crystalline MoNi gate on HfO2 by r2SCAN with HSE06 band edges (remark: a learned potential made the glass; doubtful) => p-type Schottky barrier height 3.768 eV
MnSi3 gate on HfO2 by r2SCAN with HSE06 band edges (remark: a learned potential made the glass; doubtful) => p-type Schottky barrier height 4.015 eV
amorphous Ca0.9B0.1O1.05 on GaN by r2SCAN with hybrid band edges (remark: a learned potential made the glass) => valence band offset ΔE_v (positive if lower in Ca0.9B0.1O1.05) 0.541 eV
Ga2Hf2O7/GaN insulator-semiconductor interface by r2SCAN with hybrid band edges (remark: a learned potential made the glass) => valence band offset ΔE_v (positive if lower in Ga2Hf2O7) 0.883 eV